Within r2SCAN+SOC, ScPd2Sn in P6_3/mmc (remark: doubtful: it includes the strain energy of another functional's geometry) is found to have a formation energy from the elements of -0.84 eV/atom. Within optB88-vdW, a Ga_Zn center in La2PdZn in P2_1/m (substituted fraction x = 1/8) (remark: doubtful: it includes the strain energy of another functional's geometry) is found to have an energy of substitution of -0.41 eV. The (10-10) surface of Sc3AgAl3Ge2 in P-62m (5.8 Å film) was studied in PBEsol, where its surface energy per unit area equals 1.33 J/m². Ag5ZnSb in P4/mmm was studied in PBEsol, where its elastic stiffness c33 equals 112.4 GPa, its elastic stiffness c44 equals 37.62 GPa and its Poisson's ratio (Hill) equals 0.386. Within r2SCAN, a neutral Pd_Zn center (next to 2 Fe, 8 Pd and 2 Zn) in FePd6Zn5 in C2/m (24-atom supercell) is found to have a mean density of states in a window of roughly ±0.4 eV centred on EF of 0.325 states/eV per atom, an electron spin polarization in an energy window around EF of -29.12 %, a total magnetization of the cell of 7.581 Bohr magnetons and a maximum site-projected spin moment of 3.441 Bohr magnetons. Within r2SCAN, MgZn3Cd6S2Te8 in P1 is found to have a formation energy from the elements of -0.66 eV/atom. Within HSE06, Hf substituting for Ti in K2TiO3 in Cmcm (1 in 6) is found to have a calculated largest Eg near the Fermi energy of 5.324 eV and a calculated energy separation between the highest filled and lowest empty states of 5.324 eV. Within PBEsol, a neutral Cl vacancy in Eu2H3Cl in P-3m1 (24-atom cell) (remark: doubtful) is found to have a total magnetization of the cell of 56.12 Bohr magnetons and a maximum site-projected spin moment of 6.623 Bohr magnetons.